Simulation summary

We ran DFT (LDA) on a neutral Zn vacancy (site 4 of 7) in MgZn7S4Se4 in P1 (32-atom cell) (remark: doubtful: the moment doesn't fit the electron count, so bands are partly filled on this k-mesh) and found that its net spin moment of the cell is 0.565 μB and its largest spin moment on one atom is 0.249 μB.

We ran r2SCAN+rVV10 on a nickel-for-silicon substitution in β-distrontium silicate (sublattice concentration 1/4) and found that its net spin moment of the cell is 4 μB and its largest spin moment on one atom is 2.001 μB.

When a phosphorus-for-oxygen substitution (2-fold site) in LN in Pm, monoclinic (sublattice concentration 1/18) is calculated with LAK, the net spin moment of the cell is 1 μB and the largest spin moment on one atom is 0.343 μB.

When a gold-for-tin substitution in α-PbO2-type stannic oxide (12.5% Au-doped) is calculated with AM05 (remark: doubtful), the net spin moment of the cell is 0.300 μB and the largest spin moment on one atom is 0.095 μB.

When Pd substituting for Cu in CuPN2 in I-42d (1 in 16) is calculated with DFT (LDA), the net spin moment of the cell is 0.998 μB and the largest spin moment on one atom is 0.526 μB.

When a neutral lanthanum monovacancy in LiLa2FeO6 in R-3, rhombohedral (cell size N_atoms = 40) is calculated with r2SCAN+rVV10 (remark: not the ground state), the net spin moment of the cell is 15 μB and the largest spin moment on one atom is 2.389 μB.

When a cobalt-for-tantalum substitution in Zn3Ta2O8 in C2/c, monoclinic (sublattice concentration 1/4) is calculated with r2SCAN+rVV10, the net spin moment of the cell is 2 μB and the largest spin moment on one atom is 1.223 μB.

We ran rMS-RPBEl on In3Si3PTe8 in P1, triclinic (middle pair) (remark: doubtful: the moment doesn't fit the electron count, so bands are partly filled on this k-mesh) and found that its net spin moment of the cell is 0.738 μB and its largest spin moment on one atom is 0.050 μB.

We ran GAM on a phosphorus-for-tellurium substitution (site 3 of 3) in a sheet of ordered Sb2S0.5Te2.5 (sublattice concentration 1/10) (remark: doubtful) and found that its net spin moment of the cell is 0.996 μB.

We ran r2SCAN+rVV10 on a neutral Zn vacancy (site 8 of 8) in Zn8SSe7 in R3m (48-atom cell) (remark: doubtful: the moment doesn't fit the electron count, so bands are partly filled on this k-mesh) and found that its net spin moment of the cell is 0.879 μB and its largest spin moment on one atom is 0.130 μB.

We ran DFT-PBEsol on Co substituting for Mg in antifluorite Mg2Ge in Fm-3m (1 in 32) (remark: doubtful: the moment doesn't fit the electron count, so bands are partly filled on this k-mesh) and found that its net spin moment of the cell is 2.526 μB and its largest spin moment on one atom is 1.790 μB.

We ran DFT-r2SCAN on a titanium-for-vanadium substitution in Mg2VRh5B2 in P4/mbm, tetragonal (sublattice concentration 1/4) (remark: doubtful) and found that its net spin moment of the cell is 1.289 μB.

We ran DFT (LDA) on Ge substituting for P (site 2 of 5) in In5AlP5Sb in P3m1 (1 in 15) (remark: doubtful) and found that its net spin moment of the cell is 0.265 μB and its largest spin moment on one atom is 0.016 μB.

When a neutral scandium monovacancy (site 2 of 4) in YScN2 in Pmm2, orthorhombic (cell size N_atoms = 32) is calculated with DFT-PBEsol (remark: doubtful), the net spin moment of the cell is 0.368 μB and the largest spin moment on one atom is 0.069 μB.

We ran r2SCAN+rVV10 on a neutral oxygen monovacancy (3-fold site) in CaNi2P2O8 in R-3, rhombohedral (cell size N_atoms = 52) and found that its net spin moment of the cell is 0.000 μB and its largest spin moment on one atom is 1.700 μB.

When S substituting for O (site 1 of 2) in NaMn3O6 in C2/m (1 in 18) is calculated with r2SCAN+rVV10, the net spin moment of the cell is 24 μB and the largest spin moment on one atom is 2.495 μB.

We ran DFT-PBEsol on a manganese-for-niobium substitution in lithium niobite (LiNbO2) (sublattice concentration 1/8) and found that its net spin moment of the cell is 2 μB and its largest spin moment on one atom is 2.905 μB.

We ran DFT-r2SCAN on a magnesium-for-thallium substitution in TlGaO2 in Ima2, orthorhombic (sublattice concentration 1/8) and found that its net spin moment of the cell is 1 μB and its largest spin moment on one atom is 0.090 μB.

We ran DFT-r2SCAN on Li substituting for Zn in a sheet of ZnIn2Se4 (1 in 4) (remark: doubtful: the moment doesn't fit the electron count, so bands are partly filled on this k-mesh) and found that its net spin moment of the cell is 0.592 μB and its largest spin moment on one atom is 0.110 μB.

When a neutral molybdenum monovacancy (site 2 of 2) in TiMo2Se2Te4 in P3m1, trigonal (cell size N_atoms = 36) is calculated with MS0 (remark: doubtful: the moment doesn't fit the electron count, so bands are partly filled on this k-mesh), the net spin moment of the cell is 0.569 μB and the largest spin moment on one atom is 0.085 μB.

We ran DFT-HSE06 on a neutral In vacancy (next to 1 In and 3 Te) in InGaSTe in Pm (32-atom cell) (remark: doubtful) and found that its net spin moment of the cell is 1 μB.

We ran DFT-PBEsol on a zinc-for-aluminum substitution (site 1 of 2) in RbAlS2 in C2, monoclinic (12.5% Zn-doped) and found that its net spin moment of the cell is 0.952 μB and its largest spin moment on one atom is 0.101 μB.

We ran DFT (LDA) on an iodine-for-selenium substitution in AgAlSnSe4 in I-4, tetragonal (sublattice concentration 1/20) and found that its net spin moment of the cell is 0.926 μB and its largest spin moment on one atom is 0.259 μB.

We ran r2SCAN+rVV10 on a copper-for-lead substitution in zero-dimensional perovskite tetracesium lead hexabromide (sublattice concentration 1/4) and found that its net spin moment of the cell is 1 μB and its largest spin moment on one atom is 0.510 μB.